B3LYP-D4/C-PCM with no outer waters predicts that aqueous-phase [CoCl2(H2O)4] (octahedral, spin multiplicity 4) has a shortest bond length from Co to Cl of 2.391 Å, a longest bond length from Co to Cl of 2.437 Å, a shortest bond length from Co to water of 2.158 Å and a longest bond length from Co to water of 2.173 Å.